First-principles data

| Crystal | Symmetry | Case | Method | Remark | Result |
|---|---|---|---|---|---|
| F_i in amorphous InGaZnO₄ | - | at a site where it rests at charge -1 as a fluoride ion, with F bonded to Zn at 2.07 Å, Zn at 2.10 Å, Zn at 2.11 Å, Fermi level at the conduction band minimum, against ½F2 | DD-PBE0 | a learned potential made the glass; not checked against measurements; one site in one model; includes a lasting rearrangement of the glass | energy required to form the defect in charge state -1 -3.61 eV |
| loss of one Cl atom from adsorbed MoO₂Cl₂ to the Mo(110) surface, leaving MoO₂Cl* and Cl*, at a chlorine precoverage of 5.3 atoms per nm² | - | 1.12 nm² cell | r2SCAN+rVV10//rev-vdW-DF2 | the same calculation in rev-vdW-DF2 missed its lab check on clean surfaces' barriers; the layer rearranges into a higher form than its reference, and a lower one may exist; an adsorbed state may be short-lived; it may split as it lands | activation energy from the adsorbed reactant 0.19 eV |
| gas-phase reaction Hf(CF3)(NMe2)3 → Hf(CF3)(NMe2)2 + NMe2 | - | - | CCSD(T)//PBE0-D3(BJ) | not checked against measurements; a species has a lower, rearranged form | bond dissociation energy at 298 K (as an enthalpy) 425.8 kJ/mol |
| amorphous SiO₂ surface bearing 4.1 OH groups per nm² | - | reaction O-H* + Ru(EtCp)2 → O-Ru(EtCp)* + EtCpH (Ru(EtCp)2 = bis(ethylcyclopentadienyl)ruthenium) at a full inhibitor layer of pivalic acid (bound by tBuCOOH + OH* → C5H9O2* + H2O; 2.8 per nm²), less one molecule per cell,, 1.45 nm² cell, gas at 10 Pa | transition-state theory on rev-vdW-DF2//r2SCAN+rVV10 | not checked against measurements; an unconfirmed saddle; one patch of a glass that a learned potential made; the slab has a lower form; with estimated vibrations | E_a(from adsorbed state, 250 °C) in the Arrhenius rate law 2.09 eV; decadic logarithm of the rate coefficient in s⁻¹ for reaction out of the adsorbed state at 250 °C -9.0; log10 of the backward rate constant (s⁻¹) at 250 °C 7.4; log10 of the reactive sticking coefficient at 250 °C -21.0 |
| rhombohedral PdF₃ (palladium trifluoride) | R3̄c, No. 167 | - | r2SCAN+rVV10//rev-vdW-DF2 | not checked against measurements; counts from a falsely ferromagnetic state of an element; open d shells are described poorly without a U | enthalpy of formation at 298 K from solid Pd and F₂ gas at 1 bar (harmonic approximation) -1.476 eV atom⁻¹ |
| isolated neutral S–Fe atom pair | - | lowest electronic state found, spin-unrestricted | scalar-relativistic r2SCAN | - | ⟨S²⟩ at 0.5 Å 0.00; ⟨S²⟩ at 0.6 Å 0.00; ⟨S²⟩ at 0.7 Å 2.01; ⟨S²⟩ at 0.8 Å 2.02; ⟨S²⟩ at 0.9 Å 2.02; ⟨S²⟩ at 1 Å 2.02 |
| alpha-MoSi2 | I4/mmm | Cr on Mo's site | RPBE | not checked against measurements | trace of the relaxation volume tensor -4.2 Å^3; dE_f/dε for biaxial strain in the (001) plane, tension positive 80 meV/%; dE_f/dε (uniaxial stress ∥ [100], tensile ε > 0) 30 meV/% |
| an O vacancy in amorphous In-Ga-Zn oxide (In:Ga:Zn = 1:2:1) | - | mean over sites | DD-PBE0 + transition-state theory with r2SCAN prefactors | a learned potential made the glass; not checked against measurements; in r2SCAN it would probably ionise first at most sites; a larger cell would probably lower r2SCAN's barrier at some sites | log10 of the vacancy hop rate (s⁻¹), lowest-barrier hop, charge state 0, 100 °C -11.2; log10 of the vacancy hop rate (s⁻¹), lowest-barrier hop, charge state 0, 250 °C -4.0; log10 of the vacancy hop rate (s⁻¹), lowest-barrier hop, charge state 0, 400 °C 0.0 |